Calculated properties

DFT (r2SCAN) predicts that the (11-20) surface plane of Au2 Bi1 Sn1 [P-6m2] (4.5 Å film) has a near-Fermi-level density of states (DOS, window half-width ≈ 0.2 eV) of 0.409 states/eV per atom. DFT (PBEsol) gives Mo1 Ta3 W2 [P2/m] a near-Fermi-level density of states (DOS, window half-width ≈ 0.2 eV) of 0.706 states/eV per atom, a G<sub>H</sub> of 91.94 GPa, an aggregate Young's modulus Y (VRH) of 246.2 GPa, a Poisson's ratio (Voigt–Reuss–Hill average) of 0.339, an isotropic aggregate V<sub>P</sub> of 4.727 km/s and a speed of sound (shear waves, polycrystal) of 2.332 km/s. DFT (PBEsol) predicts that the (010) surface plane of Ir1 Mg1 P1 [P2<sub>1</sub>/c] (10.3 Å film) has a near-Fermi-level density of states (DOS, window half-width ≈ 0.2 eV) of 0.377 states/eV per atom. DFT (PBEsol) predicts that the (110) surface plane of Mg4 Sn3 Zn1 [P4/mmm] (6.8 Å film) has a near-Fermi-level density of states (DOS, window half-width ≈ 0.2 eV) of 0.418 states/eV per atom. hybrid DFT (HSE06) predicts that the (100) surface plane of Cd1 Sn1 Te4 Zn2 [C2/m] (13.7 Å film) has a near-Fermi-level density of states (DOS, window half-width ≈ 0.2 eV) of 0.118 states/eV per atom. PBEsol+D3(BJ) gives Al1 Cu4 Zn4 [I4/mmm] a near-Fermi-level density of states (DOS, window half-width ≈ 0.2 eV) of 0.224 states/eV per atom. HISS predicts that the (100) surface of LaPtGa3 [I4mm] (6.5 Å film) has a near-Fermi-level density of states (DOS, window half-width ≈ 0.2 eV) of 0.484 states/eV per atom. rMGGAC predicts that CrAl [P4/nmm] has a near-Fermi-level density of states (DOS, window half-width ≈ 0.2 eV) of 0.412 states/eV per atom and an average electron speed at the Fermi level of 4.145 10⁵ m/s. r2SCAN+rVV10 gives the (001) surface plane of Al2 Au1 Mg8 [Immm] (7.1 Å film) (remark: doubtful) a near-Fermi-level density of states (DOS, window half-width ≈ 0.2 eV) of 0.557 states/eV per atom. hybrid DFT (HSE06) predicts that the (010) surface of La3Ni4Si2 [C2/m] (6.0 Å film) has a near-Fermi-level density of states (DOS, window half-width ≈ 0.2 eV) of 0.595 states/eV per atom. vdW-DF3-opt1 gives the (110) surface plane of Pt3 Rh5 [P4/mmm] (9.6 Å film) (remark: doubtful) a near-Fermi-level density of states (DOS, window half-width ≈ 0.2 eV) of 1.770 states/eV per atom. BEEF-vdW gives the (001) surface of La3PAs2 [Immm] (12.9 Å film) a near-Fermi-level density of states (DOS, window half-width ≈ 0.2 eV) of 0.211 states/eV per atom. MS0 gives As1 Ti1 V1 [P4/nmm] a near-Fermi-level density of states (DOS, window half-width ≈ 0.2 eV) of 0.683 states/eV per atom. DFT (PBEsol) gives the (100) surface of RuRh4Pt4 [I4/mmm] (8.2 Å film) a near-Fermi-level density of states (DOS, window half-width ≈ 0.2 eV) of 1.525 states/eV per atom. DFT (r2SCAN) gives TiMoAl2 [Imm2] a near-Fermi-level density of states (DOS, window half-width ≈ 0.2 eV) of 0.658 states/eV per atom and an average electron speed at the Fermi level of 2.784 10⁵ m/s. hybrid DFT (HSE06) predicts that the (10-11) surface plane of Ag2 Ca4 Ga1 [R-3m] (13.1 Å film) has a near-Fermi-level density of states (DOS, window half-width ≈ 0.2 eV) of 0.448 states/eV per atom.